First-principles data

CaMgO2 (Pmmn, orthorhombic) was studied in PBEsol, where its volume per atom equals 11.5 Å³/atom.